First-principles data

cesium thallium bromide (CsTl3Br4) (R-3m, rhombohedral) was studied in HSE06 hybrid DFT, where its computed band gap equals 3.54 eV. lithium calcium lutetium oxide (LiCa2LuO4) (Fmm2, orthorhombic) was studied in HSE06 hybrid DFT, where its computed band gap equals 5.75 eV. Within HSE06 hybrid DFT, Rb2PtI4 (P4/mmm) is found to have a computed direct band gap of 2.37 eV. cesium lead antimonide (CsPbSb) (C2/m, monoclinic) was studied in HSE06 hybrid DFT, where its computed band gap equals 0.00 eV.